## ordered Cd0.5Zn0.5Se (R3m, rhombohedral)
LDA results
formation energy: -0.52 eV/atom

## Al7As3Sb4 (Cm, monoclinic)
PET-OMAD-S (machine-learned potential) results
formation energy: -0.23 eV/atom

## Al6GaFe5Dy (Imm2, orthorhombic)
PBE results
formation energy: -0.39 eV/atom

## ThNa2F6 (P-62m, hexagonal)
LDA results
formation energy: -3.79 eV/atom

## Sn2Cu3Ni3 (R-3m, rhombohedral)
PBE results
formation energy: -0.05 eV/atom

## Y2CoO4 (Cmce)
PBE+U results
formation energy: -3.09 eV/atom

## Fe3Eu4C6 (R-3m, rhombohedral)
PBE+U results
formation energy: 0.63 eV/atom

## Ag4GeSiSb4 (Amm2)
r2SCAN results
remark: doubtful: it includes the strain energy of another functional's geometry
formation energy: 0.32 eV/atom

## rock-salt SnS (Fm-3m)
PBEsol results
formation energy: -0.46 eV/atom
experiment: SnS (Pnma): formation enthalpy = -0.5182 eV/atom (298 K)

## MoHfN2 (P-6m2, hexagonal)
PBEsol results
formation energy: -1.13 eV/atom

## MgSc2S4 (magnesium scandium sulfide) (Fd-3m, cubic), initial space group I41/amd
LDA results
formation energy: -1.95 eV/atom

## Sn2Cu3Ag3 (Pmm2, orthorhombic)
revTPSS results
remark: doubtful: it includes the strain energy of another functional's geometry
formation energy: -0.01 eV/atom

## In2CaSiGe (I4mm, tetragonal)
r2SCAN results
remark: doubtful: it includes the strain energy of another functional's geometry
formation energy: -0.12 eV/atom

## ordered ZnPbAs1.5P0.5 (R3m, rhombohedral)
r2SCAN results
formation energy: -0.08 eV/atom

## LaIr2 (Fd-3m)
SCAN results
remark: doubtful: it includes the strain energy of another functional's geometry
formation energy: -0.79 eV/atom

## BaSrHfGeO6 (F-43m)
MACE-MPA-0 (machine-learned potential) results
formation energy: -2.94 eV/atom

## Ga5SbP4As2 (Cm, monoclinic)
PET-OMat-S (machine-learned potential) results
formation energy: -0.21 eV/atom

## Ti2ZrPb3O9 (Pmm2, orthorhombic)
PBE results
formation energy: -2.39 eV/atom

## PbZnS2 (P4mm, tetragonal)
PBE results
remark: doubtful: it includes the strain energy of another functional's geometry
formation energy: -0.36 eV/atom

## Nb2Se8I (I422, tetragonal)
PBEsol results
remark: doubtful: it includes the strain energy of another functional's geometry
formation energy: -0.60 eV/atom

## CuGeO2 (P4/nmm, tetragonal)
MACE-MPA-0 (machine-learned potential) results
remark: doubtful: it includes the strain energy of another functional's geometry
formation energy: -0.87 eV/atom

## CuAgEu2P2 (P-6m2, hexagonal)
MACE-MPA-0 (machine-learned potential) results
formation energy: -0.81 eV/atom

## ordered Mg0.75Zn0.25Te (Pm-3m, cubic)
PBE results
formation energy: -0.64 eV/atom

## TaRb3O8 (I-42m, tetragonal)
PBEsol results
formation energy: -1.49 eV/atom